{"formula": "Y₂C₃", "sg": "I4̄3d, No. 220", "case": "r2SCAN-optimized geometry", "xc": "r²SCAN + spin-orbit coupling + Boltzmann transport with a constant relaxation time", "remark": "the same calculation in r2SCAN missed its lab check on Hall coefficients for a constant mean free path", "weak-field ordinary Hall coefficient at 295 K [×10⁻¹⁰ m³/C]": 19.0}
{"formula": "KCu₂Se₂", "sg": "I4/mmm, No. 139", "case": "r2SCAN-optimized geometry", "xc": "LAK + Boltzmann transport with a constant mean free path", "remark": "the same calculation in r2SCAN missed its lab check; so anisotropic that a polycrystal's value can lie far from the mean", "ordinary low-field Hall coefficient RH for B ∥ a at 295 K (negative for electrons) [×10⁻¹⁰ m³/C]": 5.52, "low-field ordinary Hall coefficient RH at 295 K for B ∥ c [×10⁻¹⁰ m³/C]": 2.98, "low-field ordinary Hall constant at 295 K, averaged over field directions (positive if hole-like) [×10⁻¹⁰ m³/C]": 4.67}
{"formula": "Pd₅B₂", "sg": "C2/c, No. 15", "case": "r2SCAN-relaxed structure, b < c < a", "xc": "HSE06 + Boltzmann transport with a constant mean free path", "remark": "the same calculation in r2SCAN missed its lab check; a component's sign depends on the scattering that is assumed", "low-field ordinary Hall constant at 295 K, averaged over field directions (positive if hole-like) [×10⁻¹⁰ m³/C]": 1.02}
{"formula": "La₂Pd₂Pb", "sg": "P4/mbm, No. 127", "case": "r2SCAN-optimized geometry", "xc": "LAK + Boltzmann transport with a constant relaxation time", "remark": "the same calculation in r2SCAN missed its lab check on Hall coefficients for a constant mean free path; the mean Hall coefficient's sign depends on the scattering that is assumed", "ordinary low-field Hall coefficient RH for B ∥ a at 295 K (negative for electrons) [×10⁻¹⁰ m³/C]": 2.84, "low-field ordinary Hall coefficient RH at 295 K for B ∥ c [×10⁻¹⁰ m³/C]": 0.043, "low-field ordinary Hall constant at 295 K, averaged over field directions (positive if hole-like) [×10⁻¹⁰ m³/C]": 1.91}